First-principles data

Li2AuSn (space group F-43m) (on the lattice of Li2AuGe) was studied in DFT (PBEsol), where its lowest optical phonon frequency at Γ (imaginary shown as negative) equals 160.9 cm^-1.